Computed values

SrPd(SeO3)2 (No. 15)
functional: r²SCAN
root-mean-square displacement of strontium atoms along a at 298 K: 0.113 Å
b-axis RMS displacement of Sr at 298 K: 0.107 Å
rms vibrational amplitude of strontium in the c direction at 298 K: 0.094 Å
root-mean-square displacement of palladium atoms along a at 298 K: 0.112 Å
b-axis RMS displacement of Pd at 298 K: 0.081 Å
rms vibrational amplitude of palladium in the c direction at 298 K: 0.091 Å

CrRhBr6 (No. 5)
functional: r2SCAN+U+rVV10
root-mean-square displacement of chromium atoms along a at 298 K: 0.096 Å
b-axis RMS displacement of Cr at 298 K: 0.096 Å
rms vibrational amplitude of chromium in the c direction at 298 K: 0.113 Å
root-mean-square displacement of rhodium atoms along a at 298 K: 0.090 Å
b-axis RMS displacement of Rh at 298 K: 0.090 Å
rms vibrational amplitude of rhodium in the c direction at 298 K: 0.106 Å

TlErP2Se6 (No. 4)
functional: r2SCAN+rVV10
root-mean-square displacement of phosphorus atoms along a at 298 K: 0.098 Å
b-axis RMS displacement of P at 298 K: 0.099 Å
rms vibrational amplitude of phosphorus in the c direction at 298 K: 0.103 Å
root-mean-square displacement of selenium atoms along a at 298 K: 0.115 Å
b-axis RMS displacement of Se at 298 K: 0.120 Å
rms vibrational amplitude of selenium in the c direction at 298 K: 0.117 Å

ordered Mg0.5Hg0.5Se (No. 156)
functional: r2SCAN+rVV10
rms vibrational amplitude of magnesium in the c direction at 298 K: 0.158 Å
Mg RMS displacement ⊥ c at 298 K: 0.138 Å
rms vibrational amplitude of mercury in the c direction at 298 K: 0.208 Å
Hg RMS displacement ⊥ c at 298 K: 0.200 Å
rms vibrational amplitude of selenium in the c direction at 298 K: 0.150 Å
Se RMS displacement ⊥ c at 298 K: 0.145 Å

CuMnInSe3 (No. 8)
functional: r2SCAN+rVV10
root-mean-square displacement of indium atoms along a at 298 K: 0.119 Å
b-axis RMS displacement of In at 298 K: 0.118 Å
rms vibrational amplitude of indium in the c direction at 298 K: 0.122 Å
root-mean-square displacement of selenium atoms along a at 298 K: 0.114 Å
b-axis RMS displacement of Se at 298 K: 0.118 Å
rms vibrational amplitude of selenium in the c direction at 298 K: 0.114 Å

KSn4(PO4)3 (R3c)
functional: r²SCAN
rms vibrational amplitude of oxygen in the c direction at 298 K: 0.136 Å
O RMS displacement ⊥ c at 298 K: 0.139 Å

Cr2VS4 (No. 8)
functional: r²SCAN
root-mean-square displacement of chromium atoms along a at 298 K: 0.073 Å
b-axis RMS displacement of Cr at 298 K: 0.074 Å
rms vibrational amplitude of chromium in the c direction at 298 K: 0.073 Å
root-mean-square displacement of vanadium atoms along a at 298 K: 0.077 Å
b-axis RMS displacement of V at 298 K: 0.079 Å
rms vibrational amplitude of vanadium in the c direction at 298 K: 0.073 Å

K2La(NO3)5·2H2O (No. 43)
functional: r²SCAN
root-mean-square displacement of potassium atoms along a at 298 K: 0.164 Å
b-axis RMS displacement of K at 298 K: 0.160 Å
rms vibrational amplitude of potassium in the c direction at 298 K: 0.187 Å
root-mean-square displacement of lanthanum atoms along a at 298 K: 0.121 Å
b-axis RMS displacement of La at 298 K: 0.118 Å
rms vibrational amplitude of lanthanum in the c direction at 298 K: 0.122 Å

Mg3Se2S (Cc)
functional: r2SCAN+rVV10
root-mean-square displacement of magnesium atoms along a at 298 K: 0.119 Å
b-axis RMS displacement of Mg at 298 K: 0.118 Å
rms vibrational amplitude of magnesium in the c direction at 298 K: 0.119 Å
root-mean-square displacement of selenium atoms along a at 298 K: 0.112 Å
b-axis RMS displacement of Se at 298 K: 0.111 Å
rms vibrational amplitude of selenium in the c direction at 298 K: 0.113 Å

Na2ZnGe2S6 (No. 9)
functional: r²SCAN
root-mean-square displacement of germanium atoms along a at 298 K: 0.118 Å
b-axis RMS displacement of Ge at 298 K: 0.107 Å
rms vibrational amplitude of germanium in the c direction at 298 K: 0.108 Å
root-mean-square displacement of sulfur atoms along a at 298 K: 0.135 Å
b-axis RMS displacement of S at 298 K: 0.129 Å
rms vibrational amplitude of sulfur in the c direction at 298 K: 0.132 Å

Pb15TiO17 (No. 25)
functional: r2SCAN+rVV10
root-mean-square displacement of lead atoms along a at 298 K: 0.097 Å
b-axis RMS displacement of Pb at 298 K: 0.101 Å
rms vibrational amplitude of lead in the c direction at 298 K: 0.115 Å
root-mean-square displacement of titanium atoms along a at 298 K: 0.072 Å
b-axis RMS displacement of Ti at 298 K: 0.077 Å
rms vibrational amplitude of titanium in the c direction at 298 K: 0.105 Å

zinc tin arsenide (No. 160)
functional: r2SCAN+rVV10
rms vibrational amplitude of zinc in the c direction at 298 K: 0.124 Å
Zn RMS displacement ⊥ c at 298 K: 0.117 Å
rms vibrational amplitude of tin in the c direction at 298 K: 0.107 Å
Sn RMS displacement ⊥ c at 298 K: 0.101 Å
rms vibrational amplitude of arsenic in the c direction at 298 K: 0.103 Å
As RMS displacement ⊥ c at 298 K: 0.104 Å

CuCdAlS3 (No. 8)
functional: r²SCAN
root-mean-square displacement of aluminum atoms along a at 298 K: 0.095 Å
b-axis RMS displacement of Al at 298 K: 0.095 Å
rms vibrational amplitude of aluminum in the c direction at 298 K: 0.094 Å
root-mean-square displacement of sulfur atoms along a at 298 K: 0.098 Å
b-axis RMS displacement of S at 298 K: 0.100 Å
rms vibrational amplitude of sulfur in the c direction at 298 K: 0.097 Å

FeAs3O9 (No. 9)
functional: r2SCAN+U
root-mean-square displacement of oxygen atoms along a at 298 K: 0.105 Å
b-axis RMS displacement of O at 298 K: 0.118 Å
rms vibrational amplitude of oxygen in the c direction at 298 K: 0.110 Å

lithium vanadium pyrophosphate (No. 4)
functional: r2SCAN+U
root-mean-square displacement of lithium atoms along a at 298 K: 0.123 Å
b-axis RMS displacement of Li at 298 K: 0.110 Å
rms vibrational amplitude of lithium in the c direction at 298 K: 0.121 Å
root-mean-square displacement of vanadium atoms along a at 298 K: 0.066 Å
b-axis RMS displacement of V at 298 K: 0.065 Å
rms vibrational amplitude of vanadium in the c direction at 298 K: 0.068 Å

MnGa2Te3S (No. 1)
functional: r2SCAN+rVV10
root-mean-square displacement of manganese atoms along a at 298 K: 0.125 Å
b-axis RMS displacement of Mn at 298 K: 0.118 Å
rms vibrational amplitude of manganese in the c direction at 298 K: 0.130 Å
root-mean-square displacement of gallium atoms along a at 298 K: 0.117 Å
b-axis RMS displacement of Ga at 298 K: 0.118 Å
rms vibrational amplitude of gallium in the c direction at 298 K: 0.111 Å

double perovskite LiNd2IrO6
functional: r²SCAN
root-mean-square displacement of lithium atoms along a at 298 K: 0.124 Å
b-axis RMS displacement of Li at 298 K: 0.127 Å
rms vibrational amplitude of lithium in the c direction at 298 K: 0.107 Å
root-mean-square displacement of neodymium atoms along a at 298 K: 0.081 Å
b-axis RMS displacement of Nd at 298 K: 0.073 Å
rms vibrational amplitude of neodymium in the c direction at 298 K: 0.075 Å

Ga5As3S3 (No. 25)
functional: r²SCAN
root-mean-square displacement of gallium atoms along a at 298 K: 0.099 Å
b-axis RMS displacement of Ga at 298 K: 0.095 Å
rms vibrational amplitude of gallium in the c direction at 298 K: 0.101 Å
root-mean-square displacement of arsenic atoms along a at 298 K: 0.089 Å
b-axis RMS displacement of As at 298 K: 0.089 Å
rms vibrational amplitude of arsenic in the c direction at 298 K: 0.091 Å

Sr2InGaS5 (No. 36)
functional: r²SCAN
root-mean-square displacement of gallium atoms along a at 298 K: 0.092 Å
b-axis RMS displacement of Ga at 298 K: 0.106 Å
rms vibrational amplitude of gallium in the c direction at 298 K: 0.099 Å
root-mean-square displacement of sulfur atoms along a at 298 K: 0.098 Å
b-axis RMS displacement of S at 298 K: 0.117 Å
rms vibrational amplitude of sulfur in the c direction at 298 K: 0.102 Å

Cu2ZnSiTe2Se2 (No. 5)
functional: r²SCAN
root-mean-square displacement of silicon atoms along a at 298 K: 0.091 Å
b-axis RMS displacement of Si at 298 K: 0.092 Å
rms vibrational amplitude of silicon in the c direction at 298 K: 0.093 Å
root-mean-square displacement of tellurium atoms along a at 298 K: 0.098 Å
b-axis RMS displacement of Te at 298 K: 0.096 Å
rms vibrational amplitude of tellurium in the c direction at 298 K: 0.097 Å

CuZnW2O8 (P1)
functional: r²SCAN
root-mean-square displacement of tungsten atoms along a at 298 K: 0.066 Å
b-axis RMS displacement of W at 298 K: 0.055 Å
rms vibrational amplitude of tungsten in the c direction at 298 K: 0.063 Å
root-mean-square displacement of oxygen atoms along a at 298 K: 0.080 Å
b-axis RMS displacement of O at 298 K: 0.076 Å
rms vibrational amplitude of oxygen in the c direction at 298 K: 0.084 Å

Sr2GaAlSe5 (No. 36)
functional: r2SCAN+rVV10
root-mean-square displacement of aluminum atoms along a at 298 K: 0.102 Å
b-axis RMS displacement of Al at 298 K: 0.111 Å
rms vibrational amplitude of aluminum in the c direction at 298 K: 0.112 Å
root-mean-square displacement of selenium atoms along a at 298 K: 0.104 Å
b-axis RMS displacement of Se at 298 K: 0.108 Å
rms vibrational amplitude of selenium in the c direction at 298 K: 0.100 Å

barium chlorate (No. 43)
functional: r²SCAN
root-mean-square displacement of barium atoms along a at 298 K: 0.118 Å
b-axis RMS displacement of Ba at 298 K: 0.106 Å
rms vibrational amplitude of barium in the c direction at 298 K: 0.118 Å
root-mean-square displacement of chlorine atoms along a at 298 K: 0.124 Å
b-axis RMS displacement of Cl at 298 K: 0.140 Å
rms vibrational amplitude of chlorine in the c direction at 298 K: 0.153 Å

NiCo(TeO3)2 (C2)
functional: r2SCAN+U
root-mean-square displacement of tellurium atoms along a at 298 K: 0.087 Å
b-axis RMS displacement of Te at 298 K: 0.093 Å
rms vibrational amplitude of tellurium in the c direction at 298 K: 0.103 Å
root-mean-square displacement of oxygen atoms along a at 298 K: 0.106 Å
b-axis RMS displacement of O at 298 K: 0.118 Å
rms vibrational amplitude of oxygen in the c direction at 298 K: 0.115 Å

alpha-AgVO3 (C2/c)
functional: r²SCAN
root-mean-square displacement of oxygen atoms along a at 298 K: 0.167 Å
b-axis RMS displacement of O at 298 K: 0.174 Å
rms vibrational amplitude of oxygen in the c direction at 298 K: 0.148 Å

ordered AgCd0.5Zn1.5GaS4 (No. 1)
functional: r²SCAN
root-mean-square displacement of zinc atoms along a at 298 K: 0.110 Å
b-axis RMS displacement of Zn at 298 K: 0.112 Å
rms vibrational amplitude of zinc in the c direction at 298 K: 0.111 Å
root-mean-square displacement of gallium atoms along a at 298 K: 0.096 Å
b-axis RMS displacement of Ga at 298 K: 0.096 Å
rms vibrational amplitude of gallium in the c direction at 298 K: 0.099 Å

BaMn2O(PO4)2 (No. 5)
functional: r2SCAN+U
root-mean-square displacement of barium atoms along a at 298 K: 0.092 Å
b-axis RMS displacement of Ba at 298 K: 0.099 Å
rms vibrational amplitude of barium in the c direction at 298 K: 0.094 Å
root-mean-square displacement of manganese atoms along a at 298 K: 0.074 Å
b-axis RMS displacement of Mn at 298 K: 0.090 Å
rms vibrational amplitude of manganese in the c direction at 298 K: 0.087 Å

Bi2NiGeO6 (No. 146)
functional: r2SCAN+U
rms vibrational amplitude of bismuth in the c direction at 298 K: 0.072 Å
Bi RMS displacement ⊥ c at 298 K: 0.083 Å
rms vibrational amplitude of nickel in the c direction at 298 K: 0.072 Å
Ni RMS displacement ⊥ c at 298 K: 0.070 Å
rms vibrational amplitude of germanium in the c direction at 298 K: 0.065 Å
Ge RMS displacement ⊥ c at 298 K: 0.063 Å

CuPtF6 (No. 9)
functional: r²SCAN
root-mean-square displacement of fluorine atoms along a at 298 K: 0.115 Å
b-axis RMS displacement of F at 298 K: 0.111 Å
rms vibrational amplitude of fluorine in the c direction at 298 K: 0.116 Å

ordered Hg0.2Cd0.8Te (No. 160)
functional: r2SCAN+rVV10
rms vibrational amplitude of mercury in the c direction at 298 K: 0.222 Å
Hg RMS displacement ⊥ c at 298 K: 0.206 Å
rms vibrational amplitude of cadmium in the c direction at 298 K: 0.173 Å
Cd RMS displacement ⊥ c at 298 K: 0.165 Å
rms vibrational amplitude of tellurium in the c direction at 298 K: 0.155 Å
Te RMS displacement ⊥ c at 298 K: 0.148 Å

AgZnPS4 (No. 82)
functional: r²SCAN
rms vibrational amplitude of silver in the c direction at 298 K: 0.153 Å
Ag RMS displacement ⊥ c at 298 K: 0.156 Å
rms vibrational amplitude of zinc in the c direction at 298 K: 0.123 Å
Zn RMS displacement ⊥ c at 298 K: 0.116 Å
rms vibrational amplitude of phosphorus in the c direction at 298 K: 0.094 Å
P RMS displacement ⊥ c at 298 K: 0.096 Å

Bi2Sn4Se7 (No. 12)
functional: r2SCAN+rVV10
root-mean-square displacement of bismuth atoms along a at 298 K: 0.150 Å